Calculated properties

r2SCAN+D3(BJ) predicts that Ba2CuO2F2 [I4/mmm] (+5.4% shear strain between [110] and [001]) has a density of states within about 0.2 eV of the Fermi level of 0.105 states/eV per atom, an energy relative to the unstrained cell of 3.743 meV/atom and a shear stress of 1.409 GPa.

r2SCAN meta-GGA gives In2Ga2As3Sb [P3m1] ((0001) in-plane biaxial strain of +0.5%) a strain normal to the (0001) plane of -0.216 %.

Experiment gives HfSiO4 (phase not stated) an electronic permittivity of 3.8. DFT-LDA gives HfSiO4 [I41/amd] a mean electronic relative permittivity of 3.969, a long-wavelength refractive index (mean over directions) of 1.992 and a birefringence (extraordinary less ordinary index) of 0.054.

HSE06 hybrid DFT predicts that Sr4Sc4InGa3 [I4mm] has a theoretical band gap of 0.23 eV.

optB88-vdW predicts that MoTiSiGe3 [C2] has a density of states within about 0.2 eV of the Fermi level of 0.469 states/eV per atom.

PBEsol+DMFT gives SrRhGeSi2 [I4mm] a theoretical band gap of 0.00 eV.

HSE06 hybrid DFT gives Cs2MgSiS4 [I-42m] (remark: without LO-TO splitting) a top optical phonon of 514 cm-1.

LDA (VWN) gives Pd4AgAl5 [P4/mmm] a density of states within about 0.2 eV of the Fermi level of 0.294 states/eV per atom.

DFT-LDA gives PbGe4Si [P3m1] (remark: doubtful: it includes the strain energy of another functional's geometry) an energy of formation of 0.16 eV/atom.

r2SCAN meta-GGA gives Ba4BiTe2Br [I4/mmm] an energy of formation of -1.94 eV/atom.

In experiments on unstrained NiO (rhombohedral, R-3m), the ordered moment is 2 μB (for Ni, neutron diffraction). DFT-LDA gives nickel oxide [R-3m] ([11-20] axis strained uniaxially by -2.25%) a highest zone-centre vibration of the computed cell of 436.9 cm⁻¹, a largest spin moment on one atom of 1.192 μB, an energy relative to the unstrained cell of 2.257 meV/atom and a uniaxial stress, positive in tension of -3.722 GPa.

r2SCAN meta-GGA predicts that BeCd2O3 [Imm2] ((001) in-plane biaxial strain of -0.8%) has a volume of 12.3 Å³/atom.